Compound  Space group  Functional  Remark  Result
ordered Ta<sub>0.5</sub>Nb<sub>0.5</sub>Mo<sub>3</sub>  P4/mmm  HISS  without LO-TO splitting  highest Γ-point phonon frequency 282 cm⁻¹
BiIrTi  F-43m  r²SCAN  -  C<sub>44</sub> 50.54 GPa; ν<sub>H</sub> 0.346; longitudinal acoustic velocity (polycrystalline average) 4.279 km/s; shear sound speed (polycrystalline) 2.076 km/s; Debye temperature (elastic) 253.5 K